Simulation summary

When TiWN2 (P-3m1, No. 164) is calculated with GGA-PBE, the D(E) averaged from about 0.2 eV below to about 0.2 eV above EF is 0.224 states/eV per atom. We ran r²SCAN on NaLaSn2O6 (I-42m) and found that its E_f is -2.37 eV atom⁻¹. We ran MACE-MPA-0 (machine-learned potential) on a neutral O interstitial in CuH (P63mc) (48-atom cell, Cu-rich) and found that its formation energy is -0.56 eV. When rock-salt PbSe (001) (9.3 Å thick layer) is calculated with GGA-PBE, the IP is 4.59 eV. We ran PET-OMat-S (machine-learned potential) on a sheet of Re2CrMoO12 and found that its mixing enthalpy ΔH_mix with respect to ReMoO6 and ReCrO6 in the same 2D structure is -37.08 meV/atom. We ran PBEsol+D3(BJ) on a freestanding sheet of Sb2SeTe2 (R3m, No. 160) (thickness of 3 layers) (remark: doubtful) and found that its E_vac − E_CBM is 4.19 eV. When a neutral indium-on-gallium antisite in ordered In0.5Ga0.25Al0.25N (I-4, No. 82) (32-atom cell, chemical potentials of the pure elements) is calculated with PBE+D3(BJ) (remark: doubtful: it includes the strain energy of another functional's geometry), the formation energy is 1.43 eV. When a neutral silicon vacancy (site 2 of 4) in Ni3CoSi8 (C2/m, No. 12) (36-atom simulation cell) is calculated with GGA-PBE, the D(E) averaged from about 0.4 eV below to about 0.4 eV above EF is 0.251 states/eV per atom.